Calculated properties

- Nb2 S7 Se3 Sn3 [Cm, No. 8], sheet, 2-layer: r²SCAN+D3(BJ) (remark: doubtful: the gap is so narrow that the bands may be crossed or inverted) calculated band gap 0.11 eV